Computed values

## AcSc15Te16 (P-3m1)
DFT (r2SCAN) results
V/N: 26.6 A^3/atom

## orthorhombic Y2W3O12 (Pbcn)
r²SCAN+U results
V/N: 21.1 A^3/atom